DFT results

the gas-phase dissociative electron attachment e⁻ + As(NH2)(OtBu)2 → As(OtBu)2 + NH2⁻ was studied in PBE0-D3(BJ)//ωB97X-D3(BJ) (remark: not checked against measurements), where its minimum energy thermochemically required for the reaction at 0 K equals 2.45 eV.
the surface reaction Si₃H₈_ad → SiH₃SiH₂SiH₂_ad + H_ad on Si-terminated CoSi₂(111) in the presence of 9.0 coadsorbed Cl per nm² (surface cell area 1.12 nm²) was studied in rev-vdW-DF2 (remark: the surface itself rearranges; the layer rearranges into a higher form than its reference, and a lower one may exist; may include a further rebuilding of the surface; a lower path may have been missed), where its Si-H bond length in the transition state (breaking bond) equals 1.96 Å, its magnitude of the imaginary frequency at the transition state in the rigid-slab approximation equals 937 cm^-1, its net adsorbate charge at the transition state from Bader analysis equals -0.09 e and its ZPE correction to the forward barrier equals -0.06 eV.
Within rev-vdW-DF2//r2SCAN+rVV10, the reaction C2H5* → H* + C2H4(g) (β-hydride elimination; the group's β H atom goes to a surface As atom that is three or more bonds from its site) at two bonded surface atoms (In-C2H5 and bare As) on otherwise adsorbate-free InAs(110) surface (1.57 nm² surface cell) (remark: not checked against measurements) is found to have an Ea from the start of the path of 1.29 eV and a reverse barrier from the adsorbed products of 0.81 eV.
Within PBEsol on r2SCAN geometries, interstitial Ta in amorphous Ni₅₀Ta₅₀ (relaxed from the largest voids, site-averaged) (remark: not checked against measurements; a learned potential made the glass; some hops don't start from their lowest state) is found to have a solution energy at the transition state of the lowest-barrier hop (bulk Ta reference) of 2.32 eV.